Simulation summary

PBE0-D3(BJ) on r2SCAN+rVV10 geometries run on WO₃ in the amorphous state, reaction W-O + HCl → W-Cl + H-O of one molecule with one W-O bond, at one 1.93 Å bond picked as typical, with the attacked W bonded to 6 O, and the leaving O to 2 W at an angle of 109° to the bond (remark: a learned potential made the glass; its cells are open ones, with large voids) finished: calculated gap of the cell at Γ (before the molecule comes) = 4.51 eV, calculated gap of the cell at Γ (with the molecule beside it, before it reacts) = 4.02 eV
PBE0-D3(BJ) on r2SCAN+rVV10 geometries run on amorphous In2O3, reaction In-O + H2 → In-H + H-O of one molecule with one In-O bond, at one 2.11 Å bond picked for a low transition state, with the attacked In bonded to 5 O, and the leaving O to 4 In at angles of 105°, 109° and 121° to the bond (remark: a learned potential made the glass; reducing the cations instead may be far more favourable; the molecule falls apart with no barrier; the attacked bond doesn't fully break) finished: calculated gap of the cell at Γ (in the product) = 2.92 eV
r2SCAN+rVV10 run on amorphous MgSiO3, reaction Si-O + HBr → Si-Br + H-O of one molecule with one Si-O bond, at one 1.64 Å bond picked for a low transition state, with the attacked Si bonded to 4 O, and the leaving O to 1 Si and 2 Mg at angles of 116° and 134° to the bond (remark: a learned potential made the glass) finished: calculated gap of the cell at Γ (before the molecule comes) = 4.24 eV, calculated gap of the cell at Γ (with the molecule beside it, before it reacts) = 4.37 eV, calculated gap of the cell at Γ (in the product) = 4.24 eV
PBE0-D3(BJ) on r2SCAN+rVV10 geometries run on amorphous LaAlO3, reaction Al-O + H2S → Al-SH + H-O of one molecule with one Al-O bond, at one 1.8 Å bond picked for a low transition state and for a low product, with the attacked Al bonded to 4 O, and the leaving O to 1 Al and 2 La at angles of 105° and 107° to the bond (remark: a learned potential made the glass; the molecule falls apart with no barrier; the attacked bond doesn't fully break) finished: calculated gap of the cell at Γ (in the product) = 5.77 eV
PBE0-D3(BJ) on r2SCAN+rVV10 geometries run on porous organosilicate glass (SiCOH) with a CH3:Si ratio of 2:3 (Si₂₇C₁₈O₄₅H₅₄ model), reaction Si-CH3 + H2S → Si-SH + CH4 of one molecule with one Si-CH3 bond, at one 1.84 Å bond picked as typical, with the attacked Si bonded to O at 1.62, O at 1.62, O at 1.64 and C at 1.84 Å, and the leaving C to H at 1.09, H at 1.09, H at 1.09 and Si at 1.84 Å at angles of 111°, 111° and 111° to the bond (remark: the glass is a bond-switching model) finished: calculated gap of the cell at Γ (before the molecule comes) = 7.77 eV, calculated gap of the cell at Γ (with the molecule beside it, before it reacts) = 6.43 eV, calculated gap of the cell at Γ (at the transition state) = 5.75 eV, calculated gap of the cell at Γ (in the product) = 6.62 eV
PBE0-D3(BJ) on r2SCAN+rVV10 geometries run on BPSG oxide with atomic ratios B/Si = 3/14 and P/Si = 2/14 (simulation cell Si₂₈B₆P₄O₇₅), reaction B-O + CH3OH → B-OCH3 + H-O of one molecule with one B-O bond, at one 1.36 Å bond picked as typical, with the attacked B bonded to 3 O, and the leaving O to 1 B and 1 Si at an angle of 139° to the bond (remark: the glass is a bond-switching model) finished: calculated gap of the cell at Γ (before the molecule comes) = 7.63 eV, calculated gap of the cell at Γ (with the molecule beside it, before it reacts) = 7.78 eV, calculated gap of the cell at Γ (at the transition state) = 7.32 eV, calculated gap of the cell at Γ (in the product) = 7.68 eV
PBE0-D3(BJ) on r2SCAN+rVV10 geometries run on TeO₂ in the amorphous state, reaction Te-O + NH3 → Te-NH2 + H-O of one molecule with one Te-O bond, at one 2.03 Å bond picked as typical, with the attacked Te bonded to 4 O, and the leaving O to 2 Te at an angle of 123° to the bond (remark: a learned potential made the glass) finished: calculated gap of the cell at Γ (before the molecule comes) = 4.59 eV, calculated gap of the cell at Γ (with the molecule beside it, before it reacts) = 4.31 eV
PBE0-D3(BJ) on r2SCAN+rVV10 geometries run on Si₄₀C₄₄H₆₀ model of a-SiC:H at 42 at% H, reaction Si-CH3 + HBr → Si-Br + CH4 of one molecule with one Si-CH3 bond, at one 1.87 Å bond picked for a low transition state, with the attacked Si bonded to 1 H and 3 C, and the leaving C to 3 H and 1 Si at angles of 107°, 112° and 114° to the bond (remark: the glass is a bond-switching model; a higher saddle may lie on the way) finished: calculated gap of the cell at Γ (at the transition state) = 4.15 eV
PBE0-D3(BJ) on r2SCAN+rVV10 geometries run on Si₂N₂O in the amorphous state, reaction Si-N + HCl → Si-Cl + H-N of one molecule with one Si-N bond, at one 1.87 Å bond picked for a low product, with the attacked Si bonded to 1 O and 3 N, and the leaving N to 3 Si at angles of 89° and 153° to the bond (remark: a learned potential made the glass) finished: calculated gap of the cell at Γ (before the molecule comes) = 4.96 eV, calculated gap of the cell at Γ (with the molecule beside it, before it reacts) = 4.95 eV, calculated gap of the cell at Γ (at the transition state) = 5.06 eV, calculated gap of the cell at Γ (in the product) = 5.14 eV
PBE0-D3(BJ) on r2SCAN+rVV10 geometries run on As₂Se₃ in the amorphous state, reaction Se-Se + HF → Se-F + H-Se of one molecule with one Se-Se bond, at one 2.37 Å bond picked as typical, with the attacked Se bonded to 1 Se and 1 As, and the leaving Se to 1 Se and 1 As at an angle of 90° to the bond (remark: a learned potential made the glass) finished: calculated gap of the cell at Γ (before the molecule comes) = 2.58 eV, calculated gap of the cell at Γ (with the molecule beside it, before it reacts) = 2.49 eV, calculated gap of the cell at Γ (at the transition state) = 2.45 eV, calculated gap of the cell at Γ (in the product) = 2.55 eV
PBE0-D3(BJ) on r2SCAN+rVV10 geometries run on non-crystalline SiCN hydrogenated to 21 at.% H (cell formula Si₄₆N₃₂C₂₆H₂₈), reaction Si-H + H2 → Si-H + H2 of one molecule with one Si-H bond, at one 1.47 Å bond picked for a low transition state, with the attacked Si bonded to 1 H, 2 N and 1 C, and the leaving H to 1 Si (remark: the glass is a bond-switching model; this glass's gap and easiest reactions may be those of defects) finished: calculated gap of the cell at Γ (before the molecule comes) = 4.65 eV, calculated gap of the cell at Γ (with the molecule beside it, before it reacts) = 4.63 eV, calculated gap of the cell at Γ (in the product) = 4.64 eV
r2SCAN+rVV10 run on amorphous Zn2SiO4, reaction Si-O + H2 → Si-H + H-O of one molecule with one Si-O bond, at one 1.65 Å bond picked for a low product, with the attacked Si bonded to 4 O, and the leaving O to 1 Si and 2 Zn at angles of 91° and 111° to the bond (remark: a learned potential made the glass) finished: calculated gap of the cell at Γ (before the molecule comes) = 2.74 eV, calculated gap of the cell at Γ (with the molecule beside it, before it reacts) = 2.79 eV